Simulation summary

When the fcc Cu Σ5(310)[001] symmetric tilt grain boundary with substitutional P (one P atom per 0.20 nm² of boundary, pulled along its normal at 0 K with the lateral lattice held, 40-site bicrystal 3.6 Å across at its narrowest with boundaries 12 Å apart, strain counted from the clean bicrystal's length, tension positive) is calculated with DFT-PBEsol, the normal stress (at 0% strain) is 1.1 GPa, the normal stress (at 3% strain) is 6.5 GPa, the normal stress (at 6% strain) is 10.7 GPa, the normal stress (at 9% strain) is 13.5 GPa, the normal stress (at 10.5% strain) is 13.7 GPa and the normal stress (at 11.25% strain) is 11.2 GPa.